DFT results

monoclinic Cd1 Mg1 S2 Se2 Zn2 in C2, No. 5 was studied in HSE06 hybrid DFT, where its calculated density equals 4.313 g cm⁻³, its nearest-neighbor distance averaged over all atoms equals 2.430 Å, its a-axis length equals 12.88 Å, its b-axis length equals 5.709 Å, its lattice parameter c equals 5.718 Å and its β angle of the conventional unit cell equals 116.3 degrees. Within r2SCAN+D3(BJ), monoclinic H3 Nb2 Se6 Ta1 in Cm, No. 8 is found to have a reciprocal of the direction-averaged inverse hole effective mass of 1.023 m_0, a highest Γ-point phonon frequency of the simulation cell of 1283 cm⁻¹ and a mixing enthalpy with respect to R3m TaSe2H and R3m NbSe2H of -0.736 meV atom⁻¹. triclinic As1 Ge2 P2 Sb1 Zn2 in P1, No. 1 (+2.4% biaxial strain parallel to (001)) was studied in GGA-PBEsol, where its lowest ω_opt(Γ) (< 0 if imaginary) equals 69.28 cm⁻¹. rhombohedral Cd5 Mg1 Te7 Zn1 in R3m, No. 160 was studied in MACE-MPA-0 (machine-learned potential), where its E_form equals -0.54 eV/atom. rhombohedral In1 Mg2 O6 Sb1 in R3, No. 146 was studied in GGA-PBEsol, where its average volume per atom equals 11.3 A^3/atom. trigonal Al6 As3 N1 P2 in P3m1, No. 156 was studied in PET-OMat-S (machine-learned potential), where its c44 equals 32.88 GPa, its Voigt-Reuss-Hill Poisson ratio ν_VRH equals 0.378, its empirical-model Hv equals 3.152 GPa, its vL (polycrystal) equals 5.819 km s⁻¹, its polycrystalline transverse sound velocity equals 2.575 km s⁻¹ and its Debye temperature from elastic constants equals 317.0 K. Mg5InZn in P4/mmm was studied in GGA-PBEsol, where its average volume per atom equals 22.0 A^3/atom. Within GGA-PBEsol, BaCuGe2 in R-3m (on the lattice of BaPdGe2) is found to have a c-axis resistivity scaling figure of merit (ρ0λ) of 23.99 10⁻¹⁶ Ω m². Zr2InN in P63/mmc (+2% biaxial strain in the (11-20) plane) was studied in GGA-PBEsol, where its calculated band gap equals 0.00 eV. K2NbAsO6 in Fm-3m was studied in GGA-PBEsol, where its lowest ω_opt(Γ) (< 0 if imaginary) equals 193.6 cm⁻¹, its mean high-frequency relative permittivity equals 5.345, its isotropic average of the lattice thermal conductivity tensor at 300 K equals 13.46 W m⁻¹ K⁻¹, its average κL at 300 K (isotopically pure) equals 13.56 W m⁻¹ K⁻¹, its isotropically averaged refractive index n(λ → ∞) equals 2.312 and its optical anisotropy Δn (ne − no) equals 0.000. Within PET-MAD-S 1.6 (machine-learned potential), rutile magnesium difluoride is found to have an isotropic average of the lattice thermal conductivity tensor at 300 K of 22.09 W m⁻¹ K⁻¹, a lattice thermal conductivity perpendicular to the c axis at 300 K of 18.26 W m⁻¹ K⁻¹, a κL,c(300 K) of 29.75 W m⁻¹ K⁻¹ and an average κL at 300 K (isotopically pure) of 22.45 W m⁻¹ K⁻¹. Experiment gives it a thermal conductivity of 15 W/(m K) (293 K), a thermal conductivity of 21 W/(m K) (single crystal, in the basal plane) and a thermal conductivity of 21 W/(m K) (rutile, single crystal, along c, 300 K). Within GGA-PBEsol, monoclinic Al1 Bi1 O3 in C2/m, No. 12 (-1% biaxial strain parallel to (001)) is found to have an average volume per atom of 12.0 A^3/atom.